{"compound": "amorphous InGaZnO4 (cooled at 3 K/ps)", "system": "O atom (bonded to 2 Ga and 1 Zn at 1.84 to 2.04 Å), defect-free, quenched sample 4", "method": "HSE06 on r2SCAN geometries", "remark": "such values missed their lab check; a learned potential made the glass", "electric quadrupole coupling constant C_Q of the O-17 nucleus [MHz]": 5.35}
{"compound": "amorphous SiO2", "system": "one He atom, at one cell's bottleneck, in a ring of 9 Si and 9 O atoms, centred 2.24 Å from the nearest atom of the undisturbed glass, closest contact He to O 2.34 Å", "method": "r2SCAN+rVV10", "remark": "a learned potential made the glass", "length of the diffusive jump over the energy barrier [Å]": 5.2, "largest net host-atom displacement for the hop across the barrier [Å]": 0.0, "energy barrier for that single jump from its higher-energy side at coarser settings [eV]": 0.22, "single-hop migration barrier from the deeper site (coarser settings) [eV]": 0.23}
{"compound": "bare Ru(0001)", "system": "band of the in-plane vibration of H bonded to three Ru (the higher in wavenumber of 2 such; one mode per cell) at the reacting site after the step aniline → NHPh* + H* (aniline dissociates at a bond to H), 1.0 nm² cell", "method": "PBEsol", "remark": "such values missed their lab check in r2SCAN+rVV10; the product may have lower forms", "ν̃_harm [cm-1]": 841}